r2SCAN+D3(BJ) run on Pt3 S3 Se5 Ti1 (Cm) finished: ΔE_f = -0.67 eV/atom